compound; space group; functional; me* [m_e]
CaCoRuO6; P312, trigonal; r²SCAN+U; 4.10
MgNiFe4O8; R3m, rhombohedral; r²SCAN+U; 2.60
Na2ScCrS4; P2/m, monoclinic; r²SCAN; 1.20
AcGaSe3; C2/m, monoclinic; r²SCAN+rVV10; 0.57
LiMoP2O7; P21, monoclinic; r²SCAN+U; 2.70
Ta3AsP6O24; R3, rhombohedral; r²SCAN; 6.30
cesium tetratellurite; I-42d, tetragonal; r²SCAN; 1.10
Sr3Th2PuN6; C2/m, monoclinic; r²SCAN; 1.80
AmHf(BO3)2; R-3c, rhombohedral; r²SCAN; 0.57
germanium monosulfide; P21/m, monoclinic; r²SCAN+rVV10; 0.21
AgGa(IO3)4; P-1, triclinic; r²SCAN+rVV10; 1.80
RaAgTeF; P4/nmm; r²SCAN+rVV10; 0.24
Ac2ONI; I-4m2, tetragonal; r²SCAN+rVV10; 0.41
LiAgIn2Te4; I-42m; r²SCAN+rVV10; 0.14
C9H7NS2; P21/c; r²SCAN+rVV10; 6.20
RbLiNp2S4; Cmcm, orthorhombic; r²SCAN; 1.10
Y2SnS4; C2/m, monoclinic; r²SCAN+rVV10; 0.58
bismuth oxysulfide; I4/mmm, tetragonal; r²SCAN; 0.22
CuRhSe2; P21/m, monoclinic; r²SCAN; 0.31
Na2Hf(BO3)2; R-3; r²SCAN; 0.72
Sr2AlRuO6; Fm-3m, cubic; r²SCAN; 0.94
C16H24MgN2O8; P-1, triclinic; r²SCAN+rVV10; 16.00
barium cyanamide; R-3m, rhombohedral; r²SCAN; 0.59
Na2PbCeSe4; P2/m, monoclinic; r²SCAN+rVV10; 19.00